First-principles data

1. LaGaO2S (space group P4mm): r2SCAN meta-GGA bulk modulus K 104 GPa